Calculated properties

Formula & Space group & Functional & Minimum optical phonon frequency ω$_{min}$ at the Γ point (imaginary modes negative) [cm^-1] \\
\hline
Ni$_{6}$Al$_{5}$Si & Cmmm, No. 65 & GGA-PBEsol & 93.02 \\
ScCuTe$_{2}$ & R$\bar{3}$m, No. 166 & HISS & -32.30 \\
CdHg$_{2}$S$_{3}$ & Cc, No. 9 & SevenNet-0 (machine-learned potential) & 14.41 \\
ordered Ta$_{0.5}$Nb$_{0.5}$As & Pc, No. 7 & PET-MAD-S 1.6 (machine-learned potential) & 103.4 \\